Simulation summary

We ran hybrid DFT (HSE06) on TiNi2P2 (I4/mmm) (remark: doubtful: it includes the strain energy of another functional's geometry) and found that its formation energy per atom is -0.77 eV per atom.
When Tl5Cl2Br3 (C2/m) is calculated with hybrid DFT (HSE06), the calculated VBM–CBM gap is 2.95 eV.